First-principles data

Calculations on the Co-Cu-Al compound CoCuAl2 [R3m] ((10-10) biaxial strain, ε = +3%) with DFT-PBE yield a calculated bandgap of 0.0 eV.
Calculations on wurtzite SiC (B4-type starting model) with PBE+D4 yield a calculated bandgap of 2.3 eV. Experimentally, it has a band gap of 3.2 eV (2H).
With AM05, we obtain for the lanthanum gallium scandium oxide LaGaSc2O6 [R3] (constrained to the LaGaAl2O6 lattice) a calculated bandgap of 4.5 eV.
Calculations on BiSb3Se3Te3 [R3m] with PBE+D3(BJ) yield a calculated bandgap of 0.3 eV.
With DFT (LDA), we obtain for a two-dimensional (2D) nanosheet of zirconium sulfide ZrS2 a calculated bandgap of 1.0 eV.
With GW (G0W0 from PBE), we obtain for ordered In0.5Al0.5P [P-4m2] ((001) biaxial strain, ε = -1%) a calculated bandgap of 2.2 eV. As measured, In0.5Al0.5P (alloy, F-43m) has a smallest direct gap of 2.61 eV (film, 6e+17 carriers per cm³, p-type cladding layer in laser structure, photoreflectance).
With PBE0@PBE, we obtain for Zn2SSe [P3m1] (+2% biaxial strain in the (0001) plane) a calculated bandgap of 3.0 eV.
With vdW-DF, we obtain for VAsCl [Amm2] (-4.5% biaxial strain in the (100) plane, other dimensions held) a calculated bandgap of 0.0 eV.